According to DFT (LDA), a perovskite-type SrTiO3/BaTiO3 superlattice with (111) interfaces (alternating 1 and 3 cation planes, zero stress) (remark: not checked against measurements) has an energy relative to 0.25 perovskite SrTiO3 + 0.75 perovskite BaTiO3 of 21.7 meV per formula unit.